Computed values

the gas-phase reaction NbCp(CO)4 → NbCp(CO)3 + CO was studied in a collision-limit estimate on PBE0-D3(BJ) with Lindemann falloff (remark: not checked against measurements; a ground state's spin is unsure; the products need a change of spin), where its log10 of an upper bound on the rate constant in s⁻¹ (300 °C, in 100 Pa of N2) equals 2.0. the gas-phase reaction cyclo[C(CH3)(SiH3)CHCHCHCH] → MeCp + SiH3 was studied in a collision-limit estimate on r²SCAN-D4//PBE0-D3(BJ) with Lindemann falloff (remark: not checked against measurements), where its log10 of an upper bound on the rate constant in s⁻¹ (300 °C, in 100 Pa of N2) equals -3.1.